| compound | symmetry | system | functional | result |
|---|---|---|---|---|
| Th2Ga | I4/mcm | neutral Ga vacancy, 24-atom cell | r²SCAN | electronic density of states near the Fermi level (within about 0.4 eV) 0.990 states/eV per atom |
| Fe2RuCo3Ni6 | Cm | - | GGA-PBEsol | electronic density of states near the Fermi level (within about 0.4 eV) 1.402 states/eV per atom; spin polarization near EF -31.71 %; max. atomic spin moment ms 1.955 Bohr magnetons; energy of mixing ΔE_mix (reference states: FeCoNi2 and RuCoNi2, both in space group R3m) -1.341 meV atom⁻¹ |